[r2SCAN+rVV10] FrCuPuTe₃ [Cmcm]: centroid of the occupied Te 5s PDOS (E_VBM = 0) = -10.53 eV, 5p orbital population per Te atom (occupied states) = 4.5, centroid of the occupied Te 5p PDOS (E_VBM = 0) = -2.01 eV
[r2SCAN+rVV10] CsPSeS₂ [Immm]: centroid of the occupied S 3p PDOS (E_VBM = 0) = -1.76 eV
[r2SCAN+rVV10] TlSrSeI [R3m]: centroid of the occupied I 5p PDOS (E_VBM = 0) = -2.21 eV
[r2SCAN+rVV10] RbBiHgTe3 [Cmcm]: centroid of the occupied Hg 5d PDOS (E_VBM = 0) = -6.67 eV, 5s orbital population per Te atom (occupied states) = 1.9, centroid of the occupied Te 5s PDOS (E_VBM = 0) = -10.35 eV, 5p orbital population per Te atom (occupied states) = 4.7, centroid of the occupied Te 5p PDOS (E_VBM = 0) = -1.63 eV
[r2SCAN+rVV10] K₂CeBr₂Cl₄ [C2/m]: centroid of the occupied Br 4p PDOS (E_VBM = 0) = -0.61 eV, 3p orbital population per Cl atom (occupied states) = 5.5, centroid of the occupied Cl 3p PDOS (E_VBM = 0) = -1.27 eV
[r2SCAN+rVV10] K₃Bi₃SnS₈ [R3̄m]: centroid of the occupied Sn 5s PDOS (E_VBM = 0) = -7.58 eV, 5p orbital population per Sn atom (occupied states) = 2.0, 3p orbital population per S atom (occupied states) = 4.8, centroid of the occupied S 3p PDOS (E_VBM = 0) = -1.88 eV
[r2SCAN+rVV10] Rb₂CeBr₄Cl₂ [C2/m]: centroid of the occupied Br 4p PDOS (E_VBM = 0) = -1.04 eV, 3p orbital population per Cl atom (occupied states) = 5.4, centroid of the occupied Cl 3p PDOS (E_VBM = 0) = -1.57 eV
[r2SCAN+rVV10] ordered TlI₀.₂Br₀.₈ [I4/mmm]: centroid of the occupied Br 4p PDOS (E_VBM = 0) = -2.42 eV
[r2SCAN+rVV10] AgTiPS₅ [P1̄]: centroid of the occupied S 3p PDOS (E_VBM = 0) = -2.79 eV
[r2SCAN+rVV10] Tl₄YAc₃S₈ [R3̄m]: centroid of the occupied Ac 5f PDOS (E_VBM = 0) = -3.08 eV, 3p orbital population per S atom (occupied states) = 4.7, centroid of the occupied S 3p PDOS (E_VBM = 0) = -2.07 eV
[r2SCAN+U+rVV10] CsLaCoCl₆ [C2]: centroid of the occupied Co 3d PDOS (E_VBM = 0) = -2.57 eV, 3p orbital population per Cl atom (occupied states) = 5.6, centroid of the occupied Cl 3p PDOS (E_VBM = 0) = -1.32 eV
[r2SCAN+rVV10] K₂BiGaI₆ [R3]: centroid of the occupied Ga 4s PDOS (E_VBM = 0) = -4.04 eV, 4p orbital population per Ga atom (occupied states) = 1.2, 5p orbital population per I atom (occupied states) = 5.4, centroid of the occupied I 5p PDOS (E_VBM = 0) = -2.36 eV
[r2SCAN+rVV10] Cs₃TlSb₂ [Ibam]: centroid of the occupied Sb 5s PDOS (E_VBM = 0) = -7.92 eV, 5p orbital population per Sb atom (occupied states) = 4.1, centroid of the occupied Sb 5p PDOS (E_VBM = 0) = -0.88 eV
[r2SCAN+rVV10] ZnIn2Se4 [P3m1]: centroid of the occupied Se 4p PDOS (E_VBM = 0) = -2.86 eV
[r2SCAN] Pd2US4 [I41/a]: centroid of the occupied S 3p PDOS (E_VBM = 0) = -3.36 eV
[r2SCAN+U] KUNb₆Cl₁₈ [R3]: centroid of the occupied Nb 4d PDOS (E_VBM = 0) = -3.34 eV, 3p orbital population per Cl atom (occupied states) = 5.3, centroid of the occupied Cl 3p PDOS (E_VBM = 0) = -4.62 eV